HISS run on orthorhombic AgInBi (Immm) finished: computed bandgap = 0.00 eV
HISS run on tetragonal InGaAsSb (P4mm) finished: computed bandgap = 0.00 eV
DFT (PBEsol) run on CsAgBr2, slab cut parallel to the (100) plane, about 10 Å thick, with Au for the outermost Ag finished: computed bandgap = 2.25 eV
HSE06 hybrid DFT run on hexagonal CaCdPH (P6_3mc) finished: computed bandgap = 1.88 eV
r²SCAN+SOC run on cubic LaScGa2 (Fm-3m), (110) facet, 12.5 Å film finished: computed bandgap = 0.00 eV
optPBE-vdW run on Ba2N2Cl (C2/c) finished: computed bandgap = 0.00 eV
HSE06 hybrid DFT run on orthorhombic Au2Al (Pnma), (100) facet, 13.6 Å film finished: computed bandgap = 0.00 eV [experiment: bulk Au2Al (phase not stated): band gap = 0 eV (metallic, no gap)]
mBEEF run on monoclinic BaWN3 (C2/m), (001) facet, 12.4 Å film finished: computed bandgap = 1.46 eV
BLYP run on Nb2Co2In (P4/mbm) finished: computed bandgap = 0.00 eV
HSE12+SOC run on rhombohedral Li4SrBi2 (R-3m), (11-20) facet, 9.5 Å film finished: computed bandgap = 0.89 eV
HSE06 hybrid DFT run on Ta3Ru2Al (P4/mmm) finished: computed bandgap = 0.00 eV
r2SCAN meta-GGA run on tetragonal YbRu2Ge2 (I4/mmm), (100) facet, 8.4 Å film finished: computed bandgap = 0.00 eV
HSE06 hybrid DFT run on orthorhombic CsK2CdF5 (Immm) finished: computed bandgap = 6.35 eV
r²SCAN+SOC run on hexagonal TaPd3 (P6_3/mmc), (10-11) facet, 13.2 Å film finished: computed bandgap = 0.00 eV
WC run on monoclinic Ti5MoC6 (C2/m), (010) facet, 4.6 Å film finished: computed bandgap = 0.00 eV
GW (G0W0@r²SCAN) run on CaGaBSnO6 (R3) finished: computed bandgap = 5.18 eV